With MACE-MPA-0 (machine-learned potential), we obtain for HgMg2S4Zn (Cm) a lowest optical phonon at the zone centre (negative if imaginary) of -33.61 cm⁻¹.
Calculations on ordered Ga0.5Al0.5Ni (Fm-3m) with GGA-PBE yield a lowest optical phonon at the zone centre (negative if imaginary) of 150.2 cm⁻¹.
Calculations on Zr2PtNiSn2 (R3m) with MACE-MPA-0 (machine-learned potential) yield a lowest optical phonon at the zone centre (negative if imaginary) of 86.44 cm⁻¹.
Calculations on GeSi2 (Imm2) (under 0.5 GPa) with GGA-PBEsol yield a lowest optical phonon at the zone centre (negative if imaginary) of 96.41 cm⁻¹.